First-principles data

Task: estimate the r2SCAN meta-GGA result for a Ga atom (neighbours O at 1.89, 1.89, 1.98 and 2.09 Å; H at 1.60 Å; nearest metal Ga at 2.85 Å; 1.6 Å from the defect) at an O vacancy holding one H (charge -1; as H on metal; the missing O was bonded to 3 Ga; nearest metals Ga at 1.7 Å, Ga at 1.8 Å, Ga at 2.5 Å, Ga at 3.0 Å and Ga at 3.7 Å) in non-crystalline Ga2O3 (remark: not checked against measurements; a learned potential made the glass; metals trap two of the electrons, and in HSE06 such forms are almost never as stable as charge +1; without the cell's charged background, about 0.2 eV higher per unit of positive charge; with the core hole its sign may differ).
Answer: initial-state Ga 1s binding-energy shift (relative to its element's mean in the defect-free film) 0.02 eV and initial-state Ga 1s binding-energy shift (relative to the same atom without the defect) -0.18 eV

Task: estimate the r2SCAN meta-GGA result for Ru3Y2Ge5 (space group Ibam, orthorhombic) (after r2SCAN structural relaxation, unit cell with c < a < b).
Answer: mean Fermi velocity 3.68 ×10⁵ m/s

Task: estimate the LAK on r²SCAN geometries result for an O atom (bonded to 2 In, 1 Ga and 1 Zn; 3.76 Å from the defect) at an O vacancy holding one H (charge +1; as H on metal; the missing O was bonded to 1 In, 1 Ga and 2 Zn; nearest metals Ga at 1.9 Å, Zn at 2.1 Å, Zn at 2.5 Å, In at 2.6 Å and Ga at 3.5 Å) in amorphous InGaZnO4 generated with a cooling rate of 3 K/ps (remark: such values missed their lab check; a learned potential made the glass).
Answer: quadrupole coupling C_Q of ¹⁷O -2.99 MHz

Task: estimate the r²SCAN+rVV10 result for one CH4 molecule in amorphous SiOCN with 11 at.% H (Si40O40N18C10H14 model) (at one cell's bottleneck, in a ring of 8 Si, 1 C, 2 N and 5 O atoms, centred 2.04 Å from the nearest atom of the undisturbed glass, closest contact H to H 1.89 Å, at the transition state) (remark: the glass is a bond-switching model).
Answer: Bader charge of the molecule 0.00 e, longest bond length in the molecule 1.091 Å, largest displacement of an atom of the glass 0.26 Å and strain energy of the glass 0.17 eV

Task: estimate the r²SCAN-D4//ωB97X-D3(BJ) result for the gas-phase dissociation SiCl3(NEt2) → SiCl3 + NEt2 (remark: not checked against measurements).
Answer: bond dissociation energy at 0 K 3.76 eV

Task: estimate the HSE06 hybrid DFT result for wurtzite Ga0.75Sc0.25N with Al on 33.3% of the cation sites (stress-free, one quasi-random Ga20Al16Sc12N48 cell, single domain) (remark: not checked against measurements).
Answer: elastic constant C11 319 GPa, elastic constant C12 143 GPa, elastic constant C13 122 GPa, elastic constant C33 264 GPa and elastic constant C44 93 GPa

Q: What does detailed balance with unit sticking on RPBE//rev-vdW-DF2 give for MoOBr2 on β-Mo2N(001) with both Mo and N atoms in the terminating layer (remark: the same calculation in rev-vdW-DF2 missed its lab check on binding energies; some starts fell apart, so it may be short-lived)?
A: The log10 of the desorption rate constant in s⁻¹ (200 °C) is -13.2, the log10 of the desorption rate constant in s⁻¹ (300 °C) is -7.6 and the log10 of the desorption rate constant in s⁻¹ (400 °C) is -3.7.

Q: What does LAK on r²SCAN geometries give for a Ga atom (bonded to 4 O; to 5 O without the defect; 2.49 Å from the defect) at an O vacancy (charge 0; the missing O was bonded to 2 In, 1 Ga and 1 Zn; nearest metals Zn at 1.5 Å, In at 1.9 Å, Ga at 2.5 Å, In at 2.6 Å and Zn at 3.1 Å) in amorphous In-Ga-Zn-O (In:Ga:Zn = 2:1:2) (remark: such values missed their lab check; a learned potential made the glass)?
A: The quadrupole coupling C_Q of ⁷¹Ga is -25.6 MHz.

Q: What does scalar-relativistic r²SCAN give for an isolated pair of neutral Sc and Fe atoms (lowest electronic state found, classical scattering by the repulsive part of the potential, Fe striking Sc at rest, by laboratory energy) (remark: not checked against measurements)?
A: The nuclear stopping cross section (at 224 eV) is 313 eV Å², the nuclear stopping cross section (at 673 eV) is 590 eV Å², the nuclear stopping cross section (at 2242 eV) is 1090 eV Å² and the nuclear stopping cross section (at 6727 eV) is 1610 eV Å².

Q: What does ωB97M-V//r²SCAN+rVV10 give for the reaction O-H* + Ru(tmm)(CO)3 → O-Ru(CO)3(tmm·H)* (Ru(tmm)(CO)3 = tricarbonyl(trimethylenemethane)ruthenium) at a full inhibitor layer of (dimethylamino)trimethylsilane (bound by SiMe3(NMe2) + H* → SiC3H9* + C2H7N; 2.8 per nm²) on OH-terminated amorphous SiO2 (4.1 OH nm⁻²) (1.45 nm² surface unit cell) (remark: not checked against measurements; an unconfirmed saddle; one patch of a glass that a learned potential made; the slab has a lower form)?
A: The transition-state energy (relative to the separated reactants) is 2.22 eV, the activation barrier (from the adsorbed state) is 2.81 eV and the shift of the transition-state energy by the inhibitor (inhibited less uninhibited surface, each at its best site) is 2.09 eV.

Task: estimate the rev-vdW-DF2 result for CH2C(CH2)NCH(a) → CH2C(CH2)N(a) + CH(a) at the Si-terminated CoSi2(111) surface.
Answer: C-N distance in the transition state (breaking bond) 2.07 Å, magnitude of the transition state's imaginary frequency (rigid slab) 214 cm-1, net Bader charge on the adsorbate in the transition state -2.75 e and zero-point correction to the forward barrier -0.09 eV

Task: estimate the transition-state theory on PBEsol result for an adsorbed Ir monomer at a type-B step (triangular microfacet) on Ru(0001) (remark: the same calculation in r2SCAN+rVV10 missed its lab check on barriers; the prefactor is assumed, and may be tenfold off).
Answer: rate per path of descending the step by exchange (25 °C) 340 s⁻¹, rate per path of descending the step by exchange (100 °C) 34000 s⁻¹, rate per path of descending the step by exchange (250 °C) 6.2e+06 s⁻¹ and rate per path of descending the step by exchange (400 °C) 1.1e+08 s⁻¹

Q: What does DFT (PBEsol) give for w-Al0.75Sc0.25N:Ga with Ga at 8.33% of cation sites ((0001) film, ε_xx = ε_yy = -1%, single SQS cell (Al32Sc12Ga4N48), lowest unconstrained switching pathway found, 48 f.u. switched) (remark: not checked against measurements)?
A: The switching barrier is 82.5 meV per formula unit.

Task: estimate the one-shot HSE06 on r²SCAN+rVV10 orbitals and geometries result for a free-standing (110) slab of polar orthorhombic (Pca21) ZrO2 with 8 cation layers (1 × 2 surface unit cell, both faces bare, polar direction [001]) (remark: not checked against measurements).
Answer: surface energy (mean of both faces) 1.53 J/m2, energy relative to the bulk monoclinic (P21/c) phase 506.4 meV per cation and energy of the crystal that it was cut from relative to the bulk monoclinic (P21/c) phase 62.4 meV per cation

Task: estimate the transition-state theory on optB88-vdW//r²SCAN+rVV10 result for the reaction [C5H7O2]* + Ta(NMe2)5 → NMe2* + [C5H7O2]Ta(NMe2)4* (Ta(NMe2)5 = pentakis(dimethylamido)tantalum) at a full inhibitor layer of acetylacetone (enol) (bound by Hacac → C5H7O2* + ½ H2; 2.7 per nm²), less one molecule per cell, on bare (110) face of tungsten (1.48 nm² supercell, gas pressure 10 Pa) (remark: not checked against measurements; from a constrained structure, not a true saddle; the final products' energy is unknown; with estimated vibrations).
Answer: log10 of the net rate per site in s⁻¹, ignoring competing reactions (150 °C) -32.7, log10 of the net rate per site in s⁻¹, ignoring competing reactions (250 °C) -27.7 and log10 of the net rate per site in s⁻¹, ignoring competing reactions (350 °C) -24.2

Task: estimate the PBE0-D3(BJ)//ωB97X-D3(BJ) result for the gas-phase EI fragmentation MnO2Cl + e⁻ → [MnOCl]⁺ (rearrangement ion) + O + 2e⁻ (remark: not checked against measurements; a ground state's spin is unsure).
Answer: thermochemical threshold energy at 0 K 13.25 eV